Simulation summary

Crystal  Symmetry  Case  Theory  Remark  Result
tetragonal PtAl2  No. 140  -  WC  -  density of states within about 0.4 eV of the Fermi level 0.394 states/eV per atom
tetragonal InMn  No. 123  -  r²SCAN+rVV10  -  density of states within about 0.4 eV of the Fermi level 0.596 states/eV per atom; spin polarisation near the Fermi level -44.06 %; largest spin moment on one atom 3.906 μB
FeB-type HfSi  No. 62  -  r²SCAN  -  density of states within about 0.4 eV of the Fermi level 0.251 states/eV per atom; highest zone-centre vibration of the computed cell 408.9 cm⁻¹
triclinic Zr4YO9  No. 1  external pressure of 10 GPa  HSE06  -  density of states within about 0.4 eV of the Fermi level 0.172 states/eV per atom
cubic Rh4Nb4SbP3  No. 215  -  SOGGA  -  density of states within about 0.4 eV of the Fermi level 0.860 states/eV per atom
monoclinic InCdCo4Ge4  No. 12  -  LDA  -  density of states within about 0.4 eV of the Fermi level 0.704 states/eV per atom
trigonal MoWSn2Se8  No. 156  -  r²SCAN+SOC  -  density of states within about 0.4 eV of the Fermi level 0.184 states/eV per atom
trigonal Re2STe3  No. 164  -  optPBE-vdW  -  density of states within about 0.4 eV of the Fermi level 0.892 states/eV per atom
orthorhombic Pb2Pt2Al4CaSr  No. 38  -  PBEsol  -  density of states within about 0.4 eV of the Fermi level 0.347 states/eV per atom; shear modulus (Hill average) 31.49 GPa; Young's modulus (Hill average) 82.61 GPa; highest zone-centre vibration of the computed cell 352.9 cm⁻¹; energy of mixing from SrAl2PtPb and CaAl2PtPb in the I4mm structure 4.200 meV/atom; Poisson's ratio (Hill average) 0.311
monoclinic PtSnHf2Se8  No. 10  +1.2% uniaxial strain parallel to [100]  HSE06+D3(BJ)  -  density of states within about 0.4 eV of the Fermi level 0.107 states/eV per atom; energy relative to the unstrained cell 0.860 meV/atom; uniaxial stress, positive in tension 0.939 GPa
trigonal Pt4HfSe9Te  No. 156  +0.8% isotropic strain within the (0001) plane  rVV10  -  density of states within about 0.4 eV of the Fermi level 0.301 states/eV per atom; energy relative to the unstrained cell 1.422 meV/atom; mean in-plane stress, positive in tension 1.117 GPa
monoclinic Bi3CaSr  No. 15  -  PBEsol  -  density of states within about 0.4 eV of the Fermi level 0.422 states/eV per atom; shear modulus (Hill average) 16.57 GPa; Young's modulus (Hill average) 43.67 GPa; highest zone-centre vibration of the computed cell 157.8 cm⁻¹; energy of mixing from Ca2Bi3 and Sr2Bi3 in the Immm structure 8.359 meV/atom; Poisson's ratio (Hill average) 0.318
hexagonal W3Te4  No. 176  +1.5% uniaxial strain parallel to [1-100]  SOGGA  -  density of states within about 0.4 eV of the Fermi level 0.564 states/eV per atom; energy relative to the unstrained cell 1.571 meV/atom; uniaxial stress, positive in tension 1.446 GPa
orthorhombic TaRb2F4  No. 69  -  PBEsol  -  density of states within about 0.4 eV of the Fermi level 0.751 states/eV per atom
tetragonal W3V  No. 139  -  LDA  -  density of states within about 0.4 eV of the Fermi level 0.460 states/eV per atom
cubic Ni2SrBaO6  No. 225  -  TM  doubtful  density of states within about 0.4 eV of the Fermi level 0.962 states/eV per atom; spin polarisation near the Fermi level -43.10 %
Al2Ga2N2AsSb  Pmm2  -  HSE06  -  density of states within about 0.4 eV of the Fermi level 0.118 states/eV per atom; highest zone-centre vibration of the computed cell 801.8 cm⁻¹
orthorhombic Ti3As4  No. 62  -  LDA  -  density of states within about 0.4 eV of the Fermi level 0.575 states/eV per atom
trigonal ReSSe  No. 156  -  optB86b-vdW  -  density of states within about 0.4 eV of the Fermi level 0.897 states/eV per atom
monoclinic SnAgCuY2  No. 6  -  r²SCAN  -  density of states within about 0.4 eV of the Fermi level 0.625 states/eV per atom; highest zone-centre vibration of the computed cell 190.0 cm⁻¹
monoclinic In2Ge2ScGaSe6  No. 5  -  revTPSS  -  density of states within about 0.4 eV of the Fermi level 0.251 states/eV per atom
orthorhombic Ag2LaSi2  No. 69  -  PBEsol  -  density of states within about 0.4 eV of the Fermi level 0.256 states/eV per atom
monoclinic Bi3Sn2Ag  No. 9  -  r²SCAN  -  density of states within about 0.4 eV of the Fermi level 0.188 states/eV per atom
monoclinic Sn2InCu6Rh3  No. 12  -  GAM  -  density of states within about 0.4 eV of the Fermi level 0.412 states/eV per atom
IrPdO4  Cmmm  -  PBEsol  -  density of states within about 0.4 eV of the Fermi level 0.597 states/eV per atom; spin polarisation near the Fermi level 2.89 %; largest spin moment on one atom 0.249 μB
monoclinic AlAgSr2  No. 5  -  HSE06  -  density of states within about 0.4 eV of the Fermi level 0.640 states/eV per atom
monoclinic Sn2Sc6SiTe3  No. 12  external pressure of 2 GPa  vdW-DF3-opt2  -  density of states within about 0.4 eV of the Fermi level 0.316 states/eV per atom
tetragonal CoRh5  No. 123  external pressure of 3 GPa  PBEsol  -  density of states within about 0.4 eV of the Fermi level 1.359 states/eV per atom; highest zone-centre vibration of the computed cell 262.5 cm⁻¹; largest spin moment on one atom 1.521 μB
tetragonal Ga2PN  No. 123  -  PBEsol  -  density of states within about 0.4 eV of the Fermi level 0.391 states/eV per atom; highest zone-centre vibration of the computed cell 401.9 cm⁻¹
monoclinic Nb2Hf2TiTaSi4  No. 10  -  PBEsol  -  density of states within about 0.4 eV of the Fermi level 0.404 states/eV per atom; shear modulus (Hill average) 122.9 GPa; Young's modulus (Hill average) 301.3 GPa; highest zone-centre vibration of the computed cell 476.3 cm⁻¹; energy of mixing from TaTiNb4Si4 and TaTiHf4Si4 in the P4/m structure -7.983 meV/atom; Poisson's ratio (Hill average) 0.226
trigonal VTa5C6  No. 164  -  HSE06  -  density of states within about 0.4 eV of the Fermi level 0.284 states/eV per atom
tetragonal BiAu2Sr2Sb  No. 115  -  HSE06  -  density of states within about 0.4 eV of the Fermi level 0.051 states/eV per atom; energy of mixing from SrAuBi and SrAuSb in the F-43m structure 1.938 meV/atom